DFT results

[PET-OMAD-S (machine-learned potential)] RhRu (P3̄m1): Voigt–Reuss–Hill shear modulus = 160.7 GPa, Young's modulus E in the Hill approximation = 410.9 GPa, stiffness matrix element C11 = 545.8 GPa, stiffness matrix element C12 = 173.2 GPa, stiffness matrix element C13 = 198.0 GPa, stiffness matrix element C33 = 549.9 GPa